Q: What does optPBE-vdW give for trigonal Ti₃Ru₃C₂N₄ (P3m1)?
A: The volume is 10.3 Å³ per atom.

Task: estimate the PBEsol result for tetragonal BaRh₂GeAs (I4mm) (ε_biax = -1.5% in the (001) plane).
Answer: volume 20.6 Å³ per atom

Q: What does HSE06 give for NbRuCu4 (F-43m)?
A: The lowest optical phonon at the zone centre (negative if imaginary) is 102.5 cm⁻¹.

Q: What does OFR2 give for tetragonal ordered Mg₀.₅Cd₀.₂₅Zn₀.₂₅Se (P-4m2)?
A: The calculated smallest direct gap is 1.876 eV.

Q: What does r²SCAN+D3(BJ)-ATM give for monoclinic YSeO₃F (P2₁/m) (+0.75% [100] uniaxial strain)?
A: The volume is 16.6 Å³ per atom.

Task: estimate the MACE-MPA-0+D3(BJ) (machine-learned potential) result for monoclinic ordered Bi₂Te₂Se₀.₅S₀.₅ (P2/m).
Answer: lowest optical phonon at the zone centre (negative if imaginary) 43.52 cm⁻¹

Task: estimate the PBEsol result for monoclinic ordered Cs₀.₅K₀.₅AgO₂ (C2) (ε_biax = -2% in the (001) plane).
Answer: energy relative to the unstrained cell 2.292 meV/atom and mean in-plane stress, positive in tension -0.867 GPa

Task: estimate the r²SCAN result for monoclinic ordered In₀.₅Al₀.₅Te (C2/m).
Answer: volume 28.7 Å³ per atom

Task: estimate the r²SCAN result for tetragonal ordered LiMg₀.₅Cd₀.₅As (P-4m2).
Answer: mean lattice thermal conductivity at 300 K 3.923 W/(m K), lattice thermal conductivity across the c axis at 300 K 4.382 W/(m K), lattice thermal conductivity along the c axis at 300 K 3.006 W/(m K) and mean lattice thermal conductivity at 300 K with a single isotope of each element 3.992 W/(m K)

Task: estimate the HSE06 result for V5Ir (Cmmm).
Answer: density of states within about 0.2 eV of the Fermi level 0.539 states/eV per atom

Q: What does r²SCAN give for tetragonal TaNb₂Sb₃ (I4₁md) (remark: without LO-TO splitting)?
A: The top optical phonon is 233 cm⁻¹.

Task: estimate the PET-OMat-S (machine-learned potential) result for chalcopyrite ZnGeAs₂ (ε_biax = +3.6% in the (110) plane).
Answer: energy relative to the unstrained cell 23.78 meV/atom and mean in-plane stress, positive in tension 4.189 GPa

Task: estimate the PBEsol result for tetragonal Sr₂PtSe (P4/mmm) (fixed Ba₂PtSe cell).
Answer: calculated smallest direct gap 1.091 eV

Q: What does SCAN+rVV10 give for tetragonal Ta₂Se (P4/nmm)?
A: The energy of formation is -0.47 eV per atom.

Task: estimate the PBEsol result for trigonal SrMg₂SbBi (P3m1).
Answer: hole mass (harmonic mean over directions) 0.159 m_e, shear modulus (Hill average) 25.28 GPa, Young's modulus (Hill average) 62.21 GPa, elastic constant C11 74.56 GPa and elastic constant C12 24.47 GPa

Q: What does r²SCAN+D3(BJ) give for monoclinic Ti₂AsS₂ (C2/m)?
A: The volume is 18.4 Å³ per atom.